Computed values

YPd$_{5}$Ga in P4/mmm, tetragonal by vdW-DF-cx => density of states within about 0.4 eV of the Fermi level 0.390 states/eV per atom